First-principles data

At the PET-OMat-S (machine-learned potential) level, Sm2ZnGa (P4/mmm) shows an atomic volume of 24 Å³/atom. According to PBEsol, FeMn2Pt2Ni4 (Immm) (remark: not the ground state) has a ΔHf of -0.1 eV/atom. At the SevenNet-l3i5 (machine-learned potential) level, tetragonal ZrRuAg₂ (I4/mmm) (remark: without LO-TO splitting) shows a maximum zone-center phonon frequency (no LO-TO splitting) of 180 cm^-1. At the PBEsol level, monoclinic KSbTe₂ (C2/c) (remark: doubtful) shows a total (electronic + ionic) dielectric constant of 20.